Simulation summary

## ordered Ga0.75Al0.25P (I-42m), Sn-on-P substitution, substituted fraction x = 1/16
HSE06 hybrid DFT results
remark: doubtful: it includes the strain energy of another functional's geometry
energy of substitution: 2.69 eV